Calculations on Hg2SnSiP4 in #82 with HSE06 + SOC yield an undoped electrical conductivity over relaxation time along the a axis at 900 K of 0.0043 ×10¹⁸ per Ω m s and an intrinsic electrical conductivity in the c direction divided by the relaxation time at 900 K of 0.0042 ×10¹⁸ per Ω m s.